Simulation summary

r2SCAN run on La6AgSn (space group I4/mmm, no. 139) finished: width of the hyperbolic frequency range = 0.00 eV, interband ε_2 averaged over 800–2500 nm = 55
r2SCAN run on CeZnGeO (space group P4/nmm, no. 129) finished: width of the hyperbolic frequency range = 0.00 eV, interband ε_2 averaged over 800–2500 nm = 36
r2SCAN run on LaIr2SnGe (space group P4/nmm, no. 129) finished: width of the hyperbolic frequency range = 0.00 eV, interband ε_2 averaged over 800–2500 nm = 34
r2SCAN run on ordered Zr3In0.5Ga0.5 (space group P4/mmm, no. 123) finished: width of the hyperbolic frequency range = 0.00 eV, interband ε_2 averaged over 800–2500 nm = 50